compound & functional & remark & result \\
\hline
TiN/CdS(101̄0) Schottky contact & r2SCAN with HSE06 band edges & this method failed a lab check: a barrier's change between two contacts on one III–V crystal; this method failed a lab check: a barrier's change between two nitrides or other such compounds on Si or Ge & electron barrier 0.0691 eV; hole barrier 2.09 eV \\
tetragonal YSi₂(001)/CuScS₂(112̄0) & r2SCAN+rVV10 with HSE06 band edges & this method failed a lab check: a barrier's change between two metals on one substrate & electron barrier 0.896 eV; hole barrier 0.952 eV \\
a-Nb₀.₇Ti₀.₃O₂.₃₅/GaN interface & r2SCAN with hybrid band edges & a learned potential made the glass; this method failed a lab check: barrier for electrons & electron barrier 0.715 eV \\
Pd(111) on BeAl2O4(100) (olivine structure) & r2SCAN+rVV10 with HSE06 band edges & - & electron barrier 5.83 eV \\
Pm-3m ScRh3(100) on Cmcm SnSe(010) & r2SCAN+rVV10 with HSE06 band edges & this method failed a lab check: a barrier's change between two metals on one substrate & electron barrier -0.110 eV; hole barrier 0.600 eV \\
Cu₂SnTe₃(010)/Cu₃TaS₄(110) & r2SCAN+rVV10 with HSE06 band edges & this method failed a lab check: a barrier's change between two metals on one substrate & electron barrier 1.82 eV; hole barrier 1.02 eV \\
TiSe₂(0001)/InGaAs₂(100) [zincblende (110)] & r2SCAN+rVV10 with HSE06 band edges & this method failed a lab check: a barrier's change between two metals on one substrate & electron barrier 0.581 eV; hole barrier -0.0221 eV \\
Co₂Si/AlSb(001) Schottky contact & r2SCAN with HSE06 band edges & this method failed a lab check: a barrier's change between two contacts on one III–V crystal; this method failed a lab check: a barrier's change between two nitrides or other such compounds on Si or Ge & electron barrier 0.877 eV; hole barrier 0.694 eV \\
TaSi₂/In₂AsP(001) Schottky contact & r2SCAN with HSE06 band edges & this method failed a lab check: a barrier's change between two contacts on one III–V crystal; this method failed a lab check: a barrier's change between two nitrides or other such compounds on Si or Ge & electron barrier -0.116 eV; hole barrier 0.867 eV \\
W₂C(101)/HfS₂(0001) & r2SCAN+rVV10 with HSE06 band edges & this method failed a lab check: a barrier's change between two metals on one substrate & electron barrier 0.370 eV; hole barrier 1.48 eV \\
Im-3m Na(100) on Fm-3m MgO(100) & r2SCAN+rVV10 with HSE06 band edges & this method failed a lab check: a barrier's change between two metals on one substrate & electron barrier 2.22 eV; hole barrier 4.47 eV \\
Fm-3m Cu(100) on P-4m2 Si3Ge(110) [diamond structure (100)] & r2SCAN+rVV10 with HSE06 band edges & this method failed a lab check: a barrier's change between two metals on one substrate & electron barrier 0.558 eV; hole barrier 0.267 eV \\
Pnma PtSi(100) on I-42m Cu2CdGeTe4(001) & r2SCAN+rVV10 with HSE06 band edges & this method failed a lab check: a barrier's change between two metals on one substrate & electron barrier 0.296 eV; hole barrier 0.229 eV \\
TiGe₂(010)/Nb₂O₅(100), fit 2 & r2SCAN+rVV10 with HSE06 band edges & this method failed a lab check: a barrier's change between two metals on one substrate & electron barrier 0.280 eV; hole barrier 3.83 eV \\
Bi(011̄2)/AlGa₃N₄(010) [wurtzite (11-20)] & r2SCAN+rVV10 with HSE06 band edges & this method failed a lab check: a barrier's change between two metals on one substrate & electron barrier 1.64 eV; hole barrier 2.10 eV \\
single-layer WS₂/TaN(110) & r2SCAN+rVV10 with HSE06 band edges & this method failed a lab check: a barrier's change between two contacts, against spectra & electron barrier 0.497 eV; hole barrier 1.57 eV \\
CoPt(100)/SiC(110) [F4̄3m] & r2SCAN+rVV10 with HSE06 band edges & this method failed a lab check: a barrier's change between two metals on one substrate & electron barrier 0.823 eV; hole barrier 1.40 eV \\
tetragonal YSi₂(001)/Sc₂S₃(111) & r2SCAN+rVV10 with HSE06 band edges & this method failed a lab check: a barrier's change between two metals on one substrate & electron barrier 0.254 eV; hole barrier 1.68 eV \\
Tm/ZnSe(001) Schottky contact & r2SCAN with HSE06 band edges & this method failed a lab check: a barrier's change between two contacts on one III–V crystal; this method failed a lab check: a barrier's change between two nitrides or other such compounds on Si or Ge; 4f levels left out & electron barrier 0.293 eV; hole barrier 2.00 eV \\
PdAs₂(100)/AlWO₄(201̄) & r2SCAN+rVV10 with HSE06 band edges & this method failed a lab check: a barrier's change between two metals on one substrate & electron barrier 0.345 eV; hole barrier 1.99 eV \\
Cmcm NiB(010) on Fm-3m GeTe(100) & r2SCAN+rVV10 with HSE06 band edges & this method failed a lab check: a barrier's change between two metals on one substrate & electron barrier 0.273 eV; hole barrier 0.00872 eV \\
AlB2-type YSi₂(112̄0)/ferroelectric orthorhombic ZrO₂(110), fit 3 & r2SCAN+rVV10 with HSE06 band edges & this method failed a lab check: a barrier's change between two metals on one substrate & electron barrier 1.33 eV; hole barrier 4.17 eV \\
Rh₂Ge/Ge(110) Schottky contact & r2SCAN with HSE06 band edges & - & electron barrier 0.421 eV; hole barrier 0.232 eV \\
CoSi₂(111)/Ga₂Te₅(101) & r2SCAN+rVV10 with HSE06 band edges & this method failed a lab check: a barrier's change between two metals on one substrate & electron barrier 0.505 eV; hole barrier 0.990 eV \\
Rh(001) on ZrO2(−111) (baddeleyite structure) & r2SCAN+rVV10 with HSE06 band edges & - & electron barrier 2.06 eV \\
ZrB₁₂(100)/GeS(001), fit 3 & r2SCAN+rVV10 with HSE06 band edges & this method failed a lab check: a barrier's change between two metals on one substrate & electron barrier 1.02 eV; hole barrier 0.667 eV \\
Y₃Si₅/Si(111) Schottky contact, with Hf segregated at the interface & r2SCAN with HSE06 band edges & this method failed a lab check: a barrier's change on adding atoms & electron barrier 0.114 eV; hole barrier 1.01 eV \\
HfB₂/AlGaAs₂(001) Schottky contact & r2SCAN with HSE06 band edges & this method failed a lab check: a barrier's change between two contacts on one III–V crystal; this method failed a lab check: a barrier's change between two nitrides or other such compounds on Si or Ge & electron barrier 0.590 eV; hole barrier 1.15 eV \\
Fm-3m Au(110) on Pna21 BiInO3(010), fit 2 & r2SCAN+rVV10 with HSE06 band edges & this method failed a lab check: a barrier's change between two metals on one substrate & electron barrier 1.90 eV; hole barrier 1.93 eV \\
ScAl₃(100)/GeF₂(011) & r2SCAN+rVV10 with HSE06 band edges & this method failed a lab check: a barrier's change between two metals on one substrate & electron barrier 2.29 eV; hole barrier 2.85 eV \\
Au(110)/As₂SO₆(001) & r2SCAN+rVV10 with HSE06 band edges & this method failed a lab check: a barrier's change between two metals on one substrate & electron barrier 2.32 eV; hole barrier 3.40 eV \\
Pt₃Sn(111)–SnO₂(100) (rutile type) interface & r2SCAN+rVV10 with HSE06 band edges & - & electron barrier 0.286 eV \\